fluorinated wurtzite ZnO(10-10), with 11.9 F per nm², surface Zn atom (bonded to 2 O and 2 F, and to Cl of the adsorbate; 2.6 Å below the adsorbate-free surface's top heavy atom) beside reacted TiCl4 (split into Cl3Ti (on F, O and Zn) and Cl (on Zn)), coverage 0.75 per nm² by PBEsol ΔSCF on r2SCAN+rVV10 geometries (remark: its lab check passed, but had no case like this; the surface is metastable, as it has a lower form; other products may be lower) → EB(Zn 2p3/2) − EB(substrate Zn 2p3/2) 0.71 eV